Simulation summary

When BaMnSbF [#129] is calculated with r²SCAN+rVV10, the formation energy is -2.10 eV atom⁻¹.

When NiTi₆N₄ [#139] is calculated with r2SCAN, the formation energy is -1.51 eV atom⁻¹.